First-principles data

wurtzite gallium mononitride (#186), nitrogen interstitial paired with an iron-on-gallium substitution, charge +1, spin 5/2, about C1 symmetry, nucleus: Ga with 4 N at 1.89 to 2.09 Å, 3.48 Å from the atom with the most spin by HSE06 (remark: a state with opposed spins is lower; not HSE06's ground state; the isotropic part lacks core polarization) → A_iso(⁶⁹Ga) 10.5 MHz, axial hyperfine coupling constant b of ⁶⁹Ga (with A∥ = a + 2b) 2.89 MHz